First-principles data

Mn5SSe3Te (R3m) by r²SCAN (remark: not the ground state; without LO-TO splitting) => top optical phonon 306 cm-1
Al2CaMgZn2 (P-3m1), with the lattice vectors of BaMgZn2Al2 by PBEsol => density of states within about 0.2 eV of the Fermi level 0.420 states/eV per atom, Drude plasma energy (mean over directions) 5.414 eV, Drude plasma energy (in the basal plane) 5.463 eV, Drude plasma energy (along c) 5.314 eV, resistivity times mean free path, ρλ (mean over directions) 13.72 10⁻¹⁶ Ω m², resistivity times mean free path, ρλ (in the basal plane) 13.27 10⁻¹⁶ Ω m²
Cl6LiMn (C2/m) by rVV10 => density 2.576 g/cm³, mean distance to the nearest neighbour 2.302 Å, lattice constant a 5.961 Å, lattice constant b 10.45 Å, lattice constant c 6.117 Å, β of the conventional cell 111.7 °
CuFe2Pd3 (P4/mmm) by PBEsol+DMFT => largest lasting moment of a d shell in the paramagnet 2.836 μB, largest instantaneous moment of a d shell 2.968 μB
CdI2-type S2Si, pressurized to 1.5 GPa by r2SCAN+D3(BJ) => lattice constant a 3.258 Å, lattice constant c 5.663 Å, density 2.941 g/cm³, mean distance to the nearest neighbour 2.292 Å, shortest distance from Si to its first shell of neighbours 2.292 Å, longest distance from Si to its first shell of neighbours 2.292 Å; vs experiment: S2Si (Ibam) at ambient pressure: density = 2020 kg/m³ (298 K)
O5Ta2 (Cmmm) by HSE06 => longest distance from Ta to its first shell of neighbours 2.198 Å
Ge2W (I4/mmm) by rev-vdW-DF2 => energy of formation 0.16 eV/atom
AlGaIn3P5 (Cm), pressurized to 6 GPa by PBEsol => volume 21.6 Å³/atom
LaSe4Y3 (Pm-3m) by PET-OMAD-S (machine-learned potential) => energy of formation -1.84 eV/atom
Cu2Al2SeTe3 (C2) by r²SCAN => hole mass (harmonic mean over directions) 0.326 m_e
Ru5W (P-62m) by PBEsol => density of states within about 0.2 eV of the Fermi level 0.770 states/eV per atom, shear modulus (Hill average) 202.1 GPa, Young's modulus (Hill average) 506.7 GPa, elastic constant C11 598.4 GPa, elastic constant C12 219.2 GPa, elastic constant C13 192.1 GPa
BPd2 (Pnnm), [001] axis strained uniaxially by +1% by HSEsol => density of states within about 0.2 eV of the Fermi level 0.203 states/eV per atom, energy relative to the unstrained cell 0.735 meV/atom, uniaxial stress, positive in tension 1.620 GPa
Br2FrK2ORb (I4mm) by LDA => energy of formation -1.68 eV/atom
AsCsS2 (Cm) by PBEsol (remark: without LO-TO splitting) => top optical phonon 271 cm-1
NaPS2 (C2/c) by PET-MAD-S 1.6 (machine-learned potential) => energy of formation -0.69 eV/atom
RbBeCl3 (Cmc21) by r2SCAN+D4 => mean electronic relative permittivity 2.498, long-wavelength refractive index (mean over directions) 1.581
Ag3BaY2 (P4/mmm) by r2SCAN+SOC => volume 26.6 Å³/atom
Au2CuIr6Ta3 (Immm) by PBEsol => bulk modulus 295 GPa
FrPdSe2 (Cmcm) by PBEsol (remark: without LO-TO splitting) => top optical phonon 273 cm-1
C4CdHgN4S4 (I-4), [100] axis strained uniaxially by -3% by PBEsol => volume 21.4 Å³/atom
Cl2CuK (I-42d) by PBEsol => static permittivity 9.2
Al2Ru4TaTi (P4/mmm) by PBEsol => energy of formation -0.74 eV/atom
Bi2BrIMg2S4 (Cm) by r²SCAN => mean electron mass 0.42 m_e
AgCuSe4SiZn (I-4) by PBEsol (remark: doubtful: the gap is so narrow that the bands may be inverted) => mean electron mass 0.06 m_e